Calculated properties

monoclinic SnThLi<sub>2</sub>Se<sub>4</sub> [P2/m, #10] by r2SCAN+SOC → mean atomic volume 25.1 A^3/atom